K4 O8 Pb3 (R-3m)
functional: DFT-r2SCAN
enthalpy of formation: -1.24 eV atom⁻¹

TaCoB2 (Pnma)
functional: DFT-PBE
enthalpy of formation: -0.64 eV atom⁻¹